DFT results

PBEsol predicts that BaPbHf2O6 (Pmm2) has a lowest ω_opt(Γ) (< 0 if imaginary) of 35.27 cm⁻¹, an orientationally averaged electronic relative permittivity ε_r,∞ of 5.330 and a mean long-wavelength refractive index of 2.309.

MACE-MPA-0 (machine-learned potential) predicts that Ti3VO6 (R3) has a lowest ω_opt(Γ) (< 0 if imaginary) of 128.2 cm⁻¹.

PBE gives InPS4 (I-4) (+3% uniaxial strain along [100], other dimensions held) a lowest ω_opt(Γ) (< 0 if imaginary) of 72.84 cm⁻¹, an orientationally averaged electronic relative permittivity ε_r,∞ of 5.229 and a mean long-wavelength refractive index of 2.287. In the lab, unstrained InPS4 (I-4) shows a refractive index of 2.3963 (at 546 nm, in the basal plane).

PBE gives GeSiO₄ (Cmmm) ([100] axis strained uniaxially by +1.5%) a lowest ω_opt(Γ) (< 0 if imaginary) of 187.2 cm⁻¹ and an orientationally averaged electronic relative permittivity ε_r,∞ of 3.957.